Compound & Space group & Case & Theory & Remark & Result \\
\hline
isolated system of one neutral phosphorus atom and one neutral zinc atom & - & lowest-energy state found, with respect to the isolated atoms & scalar-relativistic LDA & not checked against measurements & interatomic potential at 1.8 Å 0.258 eV; interatomic potential at 2 Å -0.677 eV; interatomic potential at 2.2 Å -0.743 eV \\
rhombohedral LaAlO$_{3}$ & R-3c & V$_\text{La}$-V$_\text{O}$, charge -1, atom: Al with 5 O at 1.78 to 1.88 Å, 2.1 Å from the defect & r2SCAN & - & ground-state q$_{Bader}$(Al) 2.48 e; shift in the QTAIM atomic charge of Al from its value in the defect-free crystal -0.04 e \\
Al$_{7}$BN$_{8}$ & Cm & Si$_\text{B}$, ordered alloy & DD-RSH-CAM & this charge state isn't settled & Si–N nearest-neighbour bond length for charge +1 1.77 Å; distance of the Si atom from the lattice site, charge +1 0.04 Å; Si–N nearest-neighbour bond length for charge -1 1.75 Å; distance of the Si atom from the lattice site, charge -1 0.07 Å \\
amorphous InGaZnO4 (cooled at 3 K/ps) & - & O atom (bonded to 3 In and 1 Ga; 2.61 Å from the defect) at interstitial H (charge -1; as a hydroxyl; nearest metals In at 2.5 Å, Zn at 2.6 Å, In at 2.6 Å, Ga at 2.8 Å and Zn at 2.8 Å) & LAK on r2SCAN geometries & such values missed their lab check; a learned potential made the glass; it may ionize in a larger cell; metals trap two of the electrons, and in HSE06 such forms are almost never as stable as charge +1 & ¹⁷O C_Q -1.68 MHz \\
amorphous Al$_{2}$O$_{3}$ with 7.2×10¹⁴ OH/cm² & - & reaction C4H7O2* + H* → nPrCOOH at a full inhibitor layer of butanoic acid (bound by nPrCOOH + OH* → C4H7O2* + H2O; 4.5 per nm²), lateral cell area: 1.11 nm² & transition-state theory on r2SCAN+rVV10 & this method missed its lab check on layers' densities and losses; one patch of a glass that a learned potential made; other bonds change too; the loss may only thin the layer; the slab has a lower form & base-10 logarithm of the per-site net rate in s⁻¹ at 150 °C, assuming no competing reactions -7.9; base-10 logarithm of the per-site net rate in s⁻¹ at 250 °C, assuming no competing reactions -2.6; base-10 logarithm of the per-site net rate in s⁻¹ at 350 °C, assuming no competing reactions 0.9; base-10 logarithm of the per-site net rate in s⁻¹ at 450 °C, assuming no competing reactions 3.4 \\
Mo((CH3)3CN)2(N(CH3)2)2 adsorbed on Mo(110) precovered with 24.0 B per nm² & - & simulation cell of 1.75 nm² in the surface plane & optB88-vdW//rev-vdW-DF2 & the same calculation in rev-vdW-DF2 missed its lab check on clean surfaces; the search may have missed a lower arrangement of the layer & adsorption energy (negative values indicate binding) -4.10 eV \\
am-Ga$_{2}$O$_{3}$ & - & Ga atom (bonded to 6 O at 1.88 to 2.27 Å), no defects, quench #1 & r2SCAN & such values missed their lab check; a learned potential made the glass & ⁷¹Ga quadrupole coupling C_Q (eQV_zz/h) 23.8 MHz; η (EFG) 0.88 \\
hcp Ru(0001)/fcc Ir(111) interface & - & listed from the bottom up, strained by up to 0.3%, each crystal's close-packed rows turned from the last one's by 22° & PBEsol + Landauer transport & the same calculation in r2SCAN missed its lab check; an idealized interface & RA product 0.658 fΩ m²; mean probability of electron backscattering into the lower Ru for incidence from that side 50.7 %; average reflection probability R for electrons incident from the upper Ir side 57.3 %; Landauer conductance per unit cross-sectional area 0.8209 ×10¹⁵ S/m² \\
Al(CH3CH(CH2)CH3)(CH3) adsorbed on Al-terminated γ-TiAl(110) & - & - & rev-vdW-DF2 & this method missed its lab check; some starts fell apart, so it may be short-lived & energy of formation from Al(s), CH$_{4}$(g) and H$_{2}$(g) 2.13 eV \\
baddeleyite-type HfO$_{2}$ & - & La$_\text{Hf}$, spin-polarized, total moment 1 μB at charge state 0 and 0 μB at charge state -1 & r2SCAN & such barriers missed their lab check, and real ones can be far lower & ΔE$_{b}$ for electron capture, q = 0 (classical, from potential energy curves along the configuration coordinate) 1.38 eV \\
gas-phase reaction P(CF3)3 → P(CF3)2 + CF3 & - & - & ωB97M(2)//PBE0-D3(BJ) & - & BDE at 298 K 294.3 kJ/mol \\
bare, distorted (100) surface of cubic TaN & - & surface Ta atom (bonded to 5 N, and to N of the adsorbate; 0.6 Å below the adsorbate-free surface's top heavy atom) beside intact adsorbed SiMe3(NHSiMe3), surface coverage 0.65 nm⁻² & PBEsol ΔSCF on r2SCAN+rVV10 geometries & its lab check passed, but had no case like this; the thin slab distorts; the surface is metastable, as it has a lower form; the slab is probably too thin, so it may be 0.4 eV off; its calibration, in a metal, may not carry over; at best metastable, as a reacted form is lower & tantalum 4f7/2 electron binding energy below the Fermi level after calibration against a single experimental peak 23.88 eV \\
oxygen vacancy (V_O) in the vicinity of the Al$_{2}$O$_{3}$/GaN(0001) interface & - & Ga-face (0001) GaN against a-Al$_{2}$O$_{3}$, interface 1, 0.8 Å into the amorphous side, local environment 2 Al + 1 Ga & HSE06 & one site in one model & total spin magnetization in charge state +1 1 μB; d(Al–Al), shortest across the vacancy in the +1 charge state 3.10 Å; largest atomic Hirshfeld spin population, on Ga, charge state +1 0.41 μB \\
the gas-phase dissociation InBr3(SMe2) → InBr2(SMe2) + Br & - & - & PBE0-D3(BJ)//ωB97X-D3(BJ) & not checked against measurements & dissociation energy at 0 K 3.38 eV \\
NH$_{2}$NH(ads) on HfN(100) with Hf/N termination & - & - & rev-vdW-DF2 & the program warned about an electronic state & minimum adsorbate–surface N–Hf distance 2.14 Å; longest N-H bond length in the adsorbate 1.03 Å; adsorbate N–N bond length 1.45 Å \\
solution-phase reaction H$_{2}$O$_{2}$ + Ge(OH)$_{4}$ → H$_{2}$O + Ge(OH)$_{3}$(OOH) (solvent: water) & - & 1 M in pure H2O, no dissociation, no explicit solvent waters & LC-ωPBE-D3(BJ)/SMD//B3LYP-D4 & checked against only a few measurements & change in Gibbs energy on reaction at 25 °C 23.5 kJ/mol \\
gaseous HfCl(NMe2) & - & name: chloro(dimethylamido)hafnium & ωB97M-V//ωB97X-D3(BJ) & the spin-orbit correction may lower a closed shell slightly too much & Hf 6s weight in the hole orbital created by vertical ionization 60 %; Hf 5d weight in the hole orbital created by vertical ionization 33 %; fraction of the vertically ionized orbital outside the occupied free-atom shells 5 %; rms radius of the hole orbital for vertical ionization 1.8 Å \\
the reaction HCHO* → CH2* + O* on Rh(111) & - & - & optB88-vdW//rev-vdW-DF2 & the same calculation in rev-vdW-DF2 missed its lab check & intrinsic activation energy of the surface step, from the adsorbed reactant 1.08 eV; transition-state energy relative to the gas-phase reactant -0.03 eV \\
reaction SnHBr(g) + e⁻ → SnBr⁺(g) + H(g) + 2e⁻ & - & - & ωB97M-V//ωB97X-D3(BJ) & not checked against measurements & 0 K thermochemical limit for the reaction 9.59 eV \\
single Sb atom on freestanding monolayer 1H-WS$_{2}$ with one W and three adjacent S atoms removed from the upper face & - & - & RPBE on r2SCAN+rVV10 geometries & the same calculation in r2SCAN+rVV10 missed its lab check & E$_{bind}$ at the most favourable binding site, free-atom reference, positive when bound 1.71 eV; transition-state energy relative to the isolated atom, for passage through the sheet -0.42 eV; energy at the most stable site relative to an adatom on the pristine sheet -1.80 eV; energy at the top of the pass-through path measured from the adatom state on the pristine monolayer -0.51 eV \\
one Hf atom on defect-free freestanding single-layer GaSe & - & - & rev-vdW-DF2 on r2SCAN+rVV10 geometries & not checked against measurements; a trap on the path costs more to leave; the highest hop lies on one face, not in the crossing; assumes that the spin changes freely & energy barrier for passing through the monolayer from the landing site 0.08 eV \\
polar orthorhombic (Pca21) ZrO2 & - & (001) film at +1% biaxial strain & r2SCAN+rVV10 & - & average Z*$_{Born}$(Zr) 5.37 e; average Z*$_{Born}$(O) -2.69 e \\
gaseous SbH2(SiH3) & - & name: dihydrido(silyl)antimony & binary-encounter-Bethe (BEB) theory on Hartree-Fock orbitals with an ωB97M-V threshold & not checked against measurements & total electron ionization cross section at 10 eV 0.206 Å²; total electron ionization cross section at 12 eV 0.883 Å²; total electron ionization cross section at 15 eV 2.56 Å²; total electron ionization cross section at 20 eV 5.20 Å²; total electron ionization cross section at 30 eV 8.41 Å²; total electron ionization cross section at 50 eV 10.1 Å² \\
intrinsic (111) fault in a sphalerite-structure Al$_{0.25}$In$_{0.75}$As random alloy & - & without solute segregation & PBEsol on r2SCAN geometries & the same calculation in r2SCAN missed its lab check & stacking fault energy (SFE) 26.4 mJ/m² \\